First-principles data

PBEsol+D3 gives Bi on the Si site (next to 3 C and 1 Ge) in ordered Sn₀.₅Si₁.₅GeC (P3m1) (1 in 12) (remark: doubtful: it includes the strain energy of another functional's geometry) a substitution energy of 0.45 eV.
HSE gives Se substituting for Br in a sheet of ScBr3 (4.17% Se) an ionization potential of 7.62 eV.